Task: estimate the PBEsol on HSE06 geometries result for a Tc dopant on a Zr site (TcZr) in monoclinic zirconia (P21/c) (charge +1, spin 1, about C1 symmetry, nucleus: Tc with 7 O at 1.92 to 2.17 Å, part of the defect and with the most spin) (remark: transition-metal guests' couplings missed their lab check; the orbital term is left out, and may be large).
Answer: isotropic ⁹⁹Tc hyperfine coupling a -219 MHz and technetium-99 anisotropic hyperfine coupling b (A∥ = a + 2b) 36.2 MHz

Q: What does HSE06 give for Tc on Al's site in wurtzite AlN (P63mc) (charge -2, spin 2, about Cs symmetry, nucleus: Tc with 4 N at 2.13 to 2.28 Å, part of the defect and with the most spin) (remark: transition-metal guests' couplings missed their lab check; the orbital term is left out, and may be large)?
A: The isotropic ⁹⁹Tc hyperfine coupling a is -127 MHz and the technetium-99 anisotropic hyperfine coupling b (A∥ = a + 2b) is 26.6 MHz.

Q: What does DD-PBE0 on HSE06 geometries give for Tc on Ti's site in rutile TiO2 (P42/mnm) (charge -2, spin 3/2, about Cs symmetry, nucleus: Tc with 6 O at 1.97 to 2.06 Å, part of the defect and with the most spin) (remark: transition-metal guests' couplings missed their lab check; this charge is never the stable one; the orbital term is left out, and may be large)?
A: The isotropic ⁹⁹Tc hyperfine coupling a is -225 MHz and the technetium-99 anisotropic hyperfine coupling b (A∥ = a + 2b) is 38.8 MHz.

Q: What does HSE06 give for Tc at a substitutional site (TcC) in carbon (C) (Fd-3m) (charge +1, spin 1, about Td symmetry, nucleus: Tc with 12 C at 1.84 to 2.58 Å, part of the defect and with the most spin) (remark: transition-metal guests' couplings missed their lab check; the orbital term is left out, and may be large)?
A: The isotropic ⁹⁹Tc hyperfine coupling a is -193 MHz and the technetium-99 anisotropic hyperfine coupling b (A∥ = a + 2b) is 0.00 MHz.